W(110) (clean surface), reaction [C2H3O2]* + MoOF4 → F* + [C2H3O2]MoOF3* at a full inhibitor layer of acetic acid (bound by AcOH → C2H3O2* + ½ H2; 7.4 per nm²), 1.48 nm² periodic slab model
functional: r2SCAN+rVV10
remark: not checked against measurements; a higher saddle may lie on the way; from a constrained structure, not a true saddle
transition-state energy (relative to the separated reactants): 1.10 eV

amorphous SiO$_{2}$ surface with an OH density of 4.1 nm⁻², reaction O-H* + Hf(NEtMe)4 → O-Hf(NEtMe)3* + HNEtMe (Hf(NEtMe)4 = tetrakis(ethylmethylamido)hafnium) at a full inhibitor layer of trimethoxy(propyl)silane (bound by Si(nPr)(OMe)3 + H* → SiC5H13O2* + CH4O; 2.8 per nm²), less one molecule per cell,, 1.45 nm² periodic slab model
functional: r2SCAN+rVV10
remark: not checked against measurements; from a constrained structure, not a true saddle; one patch of a glass that a learned potential made; the slab has a lower form
transition-state energy (relative to the separated reactants): -1.00 eV